optB88-vdW predicts that Al₁₀Co₂NiTi (space group I4/mmm) (remark: doubtful: it includes the strain energy of another functional's geometry) has an energy of mixing from TiCoAl5 and NiCoAl5 in the P4/mmm structure of 21.42 meV/atom.